Computed values

When unstrained CuGaTe2 (chalcopyrite, I-42d) is measured, the band gap is 1.23 eV. According to GLLB-SC, chalcopyrite copper gallium telluride (ε_[110] = -0.5%, uniaxial) has a computed E_gap of 1.0 eV.
According to hybrid DFT (HSE06), Cu2HgSiS2TeSe [P1] (-3% biaxial strain in the (001) plane) has a computed E_gap of 1.4 eV.
According to HSE06+D3, Al2GaSe3 [C2/m] (lattice fixed to that of Al2GaS3) has a computed E_gap of 2.1 eV.
At the hybrid DFT (HSE06) level, AlB3N3As [Pm] shows a computed E_gap of 0.0 eV.
According to DFT (LDA), In2PAs [Pm] (+1.5% (100) biaxial strain) has a computed E_gap of 0.0 eV.
At the HSE06@PBE level, InAl2Sb3 [Imm2] shows a computed E_gap of 1.4 eV.
According to DFT (r2SCAN), In7Pb5 [Pmm2] (+2.25% (001) biaxial strain) has a computed E_gap of 0.0 eV.
At the M08-HX level, BTe [Fmm2] (+2.25% shear deformation between [010] and [100]) (remark: doubtful: the k-points may have missed a band edge, or a crossing of bands) shows a computed E_gap of 3.8 eV.
At the GW (G0W0 from PBE) level, Zn2SSe [P3m1] shows a computed E_gap of 2.7 eV.
At the DFT-PBEsol level, Ga3Al2P4As [R3m] (+1.5% biaxial strain in the (0001) plane) shows a computed E_gap of 1.2 eV.
As measured, Ar (solid, Fm-3m) at ambient pressure has a band gap of 14.16 eV (4.2 K, exciton absorption series limit). At the rVV10 level, fcc Ar [Fm-3m] (at 2 GPa) shows a computed E_gap of 8.7 eV.
At the HSE12s level, PdAl2 [Fm-3m] (-1% (110) biaxial strain) shows a computed E_gap of 0.0 eV.